At the HSE06 level, ZrO2 (space group C2/m) shows an average nearest-neighbor distance around Zr (CN = 5) of 2.071 Å.